DFT results

crystal  system  functional  isotropic ¹³C hyperfine coupling a [MHz]  axial ¹³C hyperfine coupling b (A∥ = a + 2b) [MHz]  net spin on the atom (in its Voronoi cell) [electrons]  net s spin on the atom (in its PAW sphere) [electrons]  net p spin on the atom (in its PAW sphere) [electrons]
4H-SiC  C–H complex (C_Si–H_i), 4H polytype, charge 0, spin 1/2, on the hexagonal site of Si, about Cs symmetry, nucleus: C with 1 H at 1.09 Å and 3 Si at 1.85 Å, 2.74 Å from the atom with the most spin  HSE  44.9  6.00  0.049  0.007  0.032